compound, symmetry, system, theory, mean atomic volume [Å3/atom]
YbFCl, P4/nmm, at 6 GPa, MACE-MPA-0 (machine-learned potential), 15.2